Calculated properties

Crystal & Functional & Calculated band gap [eV] \\
\hline
glaserite-type thallium(I) molybdate & HSE06 & 4.07 \\